Computed values

## AuTe2Cl in Cmcm
r2SCAN+rVV10 results
formation enthalpy: -0.35 eV atom⁻¹